o-phase Hf0.5Zr0.5O2 MIM stack (TiN(111) electrodes, O excess of 5.6 atoms nm⁻²), Ti atom (bonded to 3 N at 2.07 to 2.13 Å and 2 O at 2.13 to 2.20 Å; 2.1 Å from the defect's centre; in the electrode's outer plane that the polarization points towards) at an O vacancy (1.5 Å outside the electrode's outer plane that the polarization points towards) in a stack by LAK ΔSCF on r²SCAN geometries (remark: atoms' shifts narrowly missed their lab check; one small model of the interface; the oxide has a head-to-head domain wall; includes a wider rearrangement of the stack; atoms move off their sites) -> core-level Ti 2p binding-energy shift (relative to the same atom without the defect) -0.25 eV
rutile TiO2 in P42/mnm, Ga on Ti's site next to Ga on Ti's site, charge -2, atom: Ti with 6 O at 1.85 to 2.09 Å, 3.5 Å from the defect by PBEsol ΔSCF on r²SCAN geometries (remark: such values missed their lab check, which had only other elements) -> core-level Ti 2p binding-energy shift (relative to the perfect crystal) -0.08 eV
monoclinic ZrO2(010) between TiN(001) electrodes with 5.5 more O per nm², Ti atom (bonded to 1 O at 2.05 Å and 5 N at 2.08 to 2.15 Å; bonded to the added O; 4.2 Å into the electrode from the electrode's other outer plane) at interstitial O (2.4 Å into the electrode from the electrode's outer plane) in a stack by LAK ΔSCF on r²SCAN geometries (remark: atoms' shifts narrowly missed their lab check; one small model of the interface; includes a wider rearrangement of the stack; atoms move off their sites) -> core-level Ti 2p binding-energy shift (relative to the same atom without the defect) 0.11 eV
monoclinic ZrO2 in P21/c, Ge_Zr–Ti_Zr, charge 0, atom: Ti with 6 O at 1.84 to 2.31 Å, part of the defect by PBEsol ΔSCF on r²SCAN geometries (remark: such values missed their lab check, which had only other elements) -> core-level Ti 2p binding-energy shift (relative to Ti on Zr's site at charge 0) -0.12 eV